Calculated properties

Ca₂PtAs₂ [C2/m, No. 12] by DFT (r2SCAN) → N(EF) with SOC 0.30 per eV per atom
NaNi₄P₃ [P4/mmm, No. 123] by DFT (r2SCAN) → CIELAB lightness L* 70, a* 13, b* value 3, CIELAB chroma C* 13